First-principles data

Calculations on Ba$_{3}$PBi (P$\bar{6}$m2, No. 187) with PET-OMat-S (machine-learned potential) (remark: without LO-TO splitting) yield a highest Γ-point phonon frequency of 201 cm-1.

With PBE+D3, we obtain for AlB$_{3}$N$_{4}$ (R3m, No. 160) (at 4.5 GPa) a theoretical band-gap energy of 2.96 eV.

Calculations on D022 MoAl$_{3}$ with r2SCAN meta-GGA yield an elastic constant C$_{44}$ of 99.83 GPa.

Calculations on demicheleite-(Cl) (bismuth sulfochloride) (Pnma, No. 62) (biaxially strained by +1% in the (001) plane) with SevenNet-0+D3(BJ) (machine-learned potential) yield a strain-induced change in total energy of 0.425 meV atom⁻¹ and a mean in-plane stress σ$_{∥}$ (positive = tensile) of 0.267 GPa.

With TPSS, we obtain for copper(II) selenide (Fm$\bar{3}$m, No. 225) a DOS near E$_{F}$ (about ±0.2 eV) of 0.508 states/eV per atom and a mean Fermi velocity ⟨v$_{F}$⟩ of 8.366 10⁵ m/s.

Calculations on Hf$_{2}$Ag (I4/mmm, No. 139) with optB88-vdW yield an atomic volume of 20.5 Å³ per atom.

With GFN1-xTB (tight binding), we obtain for B$_{5}$NP$_{4}$ (Cm, No. 8) an average electron effective mass of 0.93 mₑ.

With GGA-PBE, we obtain for NaAuClBr (R3m, No. 160) (remark: without LO-TO splitting) a highest Γ-point phonon frequency of 214 cm-1.

Calculations on ZrMnC (I$\bar{4}$m2, No. 119) with PET-OMat-S (machine-learned potential) yield a shear modulus (VRH average) of 68.11 GPa, a Young's modulus (Voigt–Reuss–Hill average) of 174.7 GPa, an elastic constant C$_{11}$ of 308.9 GPa, an elastic constant C$_{12}$ of 81.43 GPa, an elastic constant C$_{13}$ of 66.05 GPa and an elastic constant C$_{33}$ of 193.2 GPa.

With HSE06 hybrid DFT, we obtain for Ba$_{2}$Mn$_{2}$Sb$_{2}$O (P6$_{3}$/mmc, No. 194) a net magnetization of 1.43 μB per atom.

Calculations on TiMoS$_{2}$Se$_{2}$ (P3m1, No. 156) (biaxially strained by +3% in the (0001) plane) with rVV10 yield an atomic volume of 21.4 Å³ per atom.

With GGA-PBEsol, we obtain for Li$_{4}$ScNbN$_{4}$ (P2/m, No. 10) (under uniaxial strain of -2% in the [100] direction) a hole effective mass m$_{h}$* harmonically averaged over directions of 0.467 mₑ, a strain-induced change in total energy of 2.439 meV atom⁻¹ and a σ (uniaxial, tension positive) of -3.909 GPa.

Calculations on PtNiGeSi (Pm, No. 6) (biaxially strained by -1% in the (100) plane) with PET-OMat-S (machine-learned potential) yield a strain-induced change in total energy of 1.583 meV atom⁻¹ and a mean in-plane stress σ$_{∥}$ (positive = tensile) of -1.776 GPa.

With GGA-PBE, we obtain for gamma-tellurium dioxide (P2$_{1}$2$_{1}$2$_{1}$, No. 19) (+2% biaxial strain in (100), no Poisson relaxation) a nearest-neighbor distance averaged over all atoms of 1.898 Å, a shortest O–neighbor distance in the first coordination shell of 1.880 Å and a longest O–X distance (X = first-shell neighbor) of 2.110 Å.

Calculations on cubic perovskite barium zirconate (+1.5% biaxial strain in (001), no Poisson relaxation) with rSCAN yield a theoretical band-gap energy of 3.70 eV. As measured, unstrained BaZrO3 (cubic perovskite, Pm-3m) has a band gap of 5.3 eV.

Calculations on InAlNSb (P3m1) (+2% uniaxial strain along [0001]) with r²SCAN+SOC yield an atomic volume of 21.8 Å³ per atom.

Calculations on CrMoN$_{2}$ (P$\bar{3}$m1, No. 164) with SevenNet-l3i5 (machine-learned potential) yield an elastic constant C$_{44}$ of 113.0 GPa, a Poisson's ratio (Voigt–Reuss–Hill average) of 0.315, an aggregate compressional wave velocity V$_{P}$ of 7.499 km s⁻¹, a polycrystalline shear wave velocity of 3.898 km s⁻¹ and a Debye temperature (elastic) of 613.8 K.

Calculations on In$_{2}$GaSb$_{2}$As (Imm2, No. 44) with PET-OMAD-S (machine-learned potential) yield an E$_{form}$ of -0.11 eV atom⁻¹.

Calculations on HfTaNi$_{6}$ (P$\bar{6}$m2, No. 187) (biaxially strained by +2% in the (11$\bar{2}$0) plane) with GGA-PBEsol yield an a-axis lattice constant of 5.189 Å, a lattice parameter c of 4.336 Å, a density ρ of 11.89 g/cm^3, a nearest-neighbor distance averaged over all atoms of 2.482 Å, a shortest Ta–neighbor distance in the first coordination shell of 2.531 Å and a longest Ta–X distance (X = first-shell neighbor) of 2.652 Å.

Calculations on ScZrRu3Ni3 (P-4m2) (at 7.5 GPa) with GGA-PBEsol yield a DOS near E$_{F}$ (about ±0.2 eV) of 0.980 states/eV per atom.

Calculations on CoNiSi$_{4}$ (P4/mmm, No. 123) (under uniaxial strain of -0.75% in the [100] direction) with GGA-PBE yield a DOS near E$_{F}$ (about ±0.2 eV) of 0.199 states/eV per atom, a strain-induced change in total energy of 0.506 meV atom⁻¹ and a σ (uniaxial, tension positive) of -1.458 GPa.

Calculations on Na$_{2}$TaNbO$_{6}$ (R3, No. 146) (at 4 GPa) with WC yield an average electron effective mass of 0.58 mₑ.

Calculations on In$_{2}$Ga$_{3}$AlP$_{6}$ (Cm, No. 8) (+3% uniaxial deformation along [010], cell otherwise fixed) with GFN1-xTB (tight binding) yield a strain-induced change in total energy of 7.522 meV atom⁻¹ and a σ (uniaxial, tension positive) of 3.361 GPa.

Calculations on HfSn (Pm$\bar{3}$m, No. 221) with GGA-PBEsol yield an E$_{form}$ of -0.16 eV atom⁻¹.